{"formula": "W-Au compound WAu7", "sg": "Fm-3m", "xc": "mBEEF", "remark": "doubtful: a missing or small moment may come from starting with too little spin, or none", "DOS within ~0.2 eV of EF [states/eV per atom]": 1.079}
{"formula": "LaRuPbSi (lanthanum ruthenium lead silicide)", "sg": "P2_1/m", "case": "+1% uniaxial strain along [010]", "xc": "HSE", "DOS within ~0.2 eV of EF [states/eV per atom]": 0.289, "ΔE vs. the undeformed cell [meV atom⁻¹]": 0.793, "uniaxial stress (tension positive) [GPa]": 1.335}
{"formula": "Nb4Ag", "sg": "I4/m", "case": "on the lattice of Mo4Ag", "xc": "BEEF-vdW", "DOS within ~0.2 eV of EF [states/eV per atom]": 0.942}
{"formula": "B2 YZn", "sg": "Pm-3m", "xc": "r²SCAN", "DOS within ~0.2 eV of EF [states/eV per atom]": 0.895, "Fermi-surface average of vF [10⁵ m/s]": 3.903}
{"formula": "La2AuZnSi2 (lanthanum gold zinc silicide)", "sg": "P-6m2", "xc": "HSE", "DOS within ~0.2 eV of EF [states/eV per atom]": 0.607}
{"formula": "TaRu8", "sg": "I4/mmm", "xc": "mBEEF", "DOS within ~0.2 eV of EF [states/eV per atom]": 1.077}
{"formula": "Ta3C2", "sg": "Cmcm", "xc": "LDA", "DOS within ~0.2 eV of EF [states/eV per atom]": 0.383}
{"formula": "Ca-Pd-Au-In compound Ca2PdAu3In2", "sg": "P3m1", "xc": "HSEsol+SOC", "DOS within ~0.2 eV of EF [states/eV per atom]": 0.386}
{"formula": "NaInAs", "sg": "C2/m", "case": "+1% biaxial strain in the (001) plane, other dimensions held", "xc": "GGA-PBEsol", "DOS within ~0.2 eV of EF [states/eV per atom]": 0.104, "ΔE vs. the undeformed cell [meV atom⁻¹]": 0.941, "mean biaxial stress (tension positive) [GPa]": 0.800}
{"formula": "Ni-In compound Ni2In3", "sg": "P-3m1", "case": "+1.2% uniaxial strain along [0001]", "xc": "SCAN", "DOS within ~0.2 eV of EF [states/eV per atom]": 0.302}
{"formula": "K2N2Cl", "sg": "C2/m", "xc": "r²SCAN", "DOS within ~0.2 eV of EF [states/eV per atom]": 0.528}
{"formula": "La5BiSe4 (lanthanum bismuth selenide)", "sg": "I4/m", "xc": "vdW-DF-C09", "DOS within ~0.2 eV of EF [states/eV per atom]": 0.567}
{"formula": "InBi (indium bismuthide)", "sg": "Fm-3m", "xc": "LDA (VWN)", "DOS within ~0.2 eV of EF [states/eV per atom]": 0.664, "Fermi-surface average of vF [10⁵ m/s]": 10.76}
{"formula": "Ta5VCoSb", "sg": "Pmm2", "xc": "GGA-PBEsol", "DOS within ~0.2 eV of EF [states/eV per atom]": 1.212, "DOS spin polarization near EF [%]": 21.42, "Hill-averaged shear modulus GH [GPa]": 81.38, "Hill-averaged Young's modulus [GPa]": 215.5, "maximum spin magnetic moment on a single atom [μ_B]": 0.687, "polycrystalline Poisson's ratio ν (Hill average)": 0.324}
{"formula": "HfPd8", "sg": "I4/mmm", "xc": "r²SCAN", "DOS within ~0.2 eV of EF [states/eV per atom]": 0.866}
{"formula": "HfMo8", "sg": "I4/mmm", "xc": "HISS", "DOS within ~0.2 eV of EF [states/eV per atom]": 0.335}